Task: estimate the PBE result for fluorite CaF2.
Answer: computed smallest direct gap 7.290 eV
Measurements on it find a smallest direct gap of 11.7 eV (fluorite, single crystal, Γ15-Γ1 interband transition, above exciton peak, reflection spectra).

Task: estimate the PBE result for AgAl(11-20) in No. 166 (film 7.4 angstroms in thickness).
Answer: density of states within about 0.2 eV of the Fermi level 0.317 states/eV per atom